Calculated properties

compound & system & method & remark & quadrupole coupling C_Q of ¹⁷O [MHz] \\
\hline
InGaZnO4 quenched into the amorphous state at 3 K ps⁻¹ & O atom (bonded to 1 In and 2 Ga at 1.82 to 2.23 Å), no defects, quench #4 & LAK on r²SCAN geometries & such values missed their lab check; a learned potential made the glass & 5.04 \\